First-principles data

At the DFT-r2SCAN level, W on Hf's site next to interstitial H in HfZrO4 (space group Pc) (net spin 1 μB at charge -2 and 0 μB at charge -3, in a metastable form at charge -2) (remark: the host also self-traps holes; such values missed their lab check) shows an emission bandwidth at 0 K for hole capture by a center of charge -3 of 0.45 eV.

At the LAK on r²SCAN geometries level, an O atom (bonded to 2 In and 2 Ga; 2.52 Å from the defect) at an O vacancy holding two H (charge 0; as two H on metals; the missing O was bonded to 1 In and 2 Ga; nearest metals Ga at 2.0 Å, Ga at 2.2 Å, In at 2.7 Å, In at 3.4 Å and In at 3.6 Å) in a-InGaZnO (In:Ga:Zn = 3:1:1) (remark: such values missed their lab check; a learned potential made the glass; the sign means little, as η is near 1) shows a ¹⁷O NMR quadrupolar coupling parameter C_Q of 2.57 MHz.

At the DFT (LDA) level, a bilayer of WSiGeN4 (N-Ge-N-W-N-Si-N from the bottom) on WSiGeN4 (N-Si-N-W-N-Ge-N from the bottom) sliding from AbBcBbA BcCaCcB to AbBcBbA CaAbAaC stacking (site order: bottom to top, uppercase = anion) (remark: not checked against measurements) shows a shear domain-wall energy per unit length in the FK model of 1.524 eV/nm, a formation energy of a tensile domain wall within the FK model of 2.580 eV/nm and a tensile domain wall width (Frenkel-Kontorova model) of 12.23 nm.

At the optB88-vdW//rev-vdW-DF2 level, the conversion of adsorbed Ir(acac)3 into adsorbed Ir(CH3C(O)CC(CH3)O)(acac)2 plus adsorbed H on Ir(211) covered beforehand with 4.4 Al per nm² (1.82 nm² cell, acac: acetylacetonate) (remark: the same calculation in rev-vdW-DF2 missed its lab check on clean surfaces' barriers; the clean surface was searched harder than the layer) shows a ΔΔE_TS (covered − clean, each vs. gas phase) of -0.07 eV.